First-principles data

According to vdW-DF3-opt2, cubic HgSn (space group Pm-3m) (remark: without LO-TO splitting) has a highest-frequency Γ mode without LO–TO splitting of 72 1/cm.
According to DFT (PBEsol), Y3AlN (space group Pm-3m) (remark: without LO-TO splitting) has a highest-frequency Γ mode without LO–TO splitting of 434 1/cm.